Ba2CuGa3Sn4 (No. 115) / DFT-r2SCAN / resistivity times mean free path along worst axis: 129 ×10⁻¹⁶ Ω m²
La2Zn5Ge3 (Ibam) / DFT-r2SCAN / resistivity times mean free path along worst axis: 46.8 ×10⁻¹⁶ Ω m²
WAl5 (No. 167) / DFT-r2SCAN / resistivity times mean free path along worst axis: 22.6 ×10⁻¹⁶ Ω m²
NbMoB (No. 63) / DFT-r2SCAN / resistivity times mean free path along worst axis: 14.4 ×10⁻¹⁶ Ω m²